Calculated properties

Formula & Symmetry & Case & Method & Calculated VBM–CBM gap [eV] \\
\hline
ScAl2Ga6 & P6/mmm & - & rSCAN & 0.00 \\
Ga7AlS8 & P3m1 & +2% biaxial strain in the (0001) plane & r²SCAN0 & 2.99 \\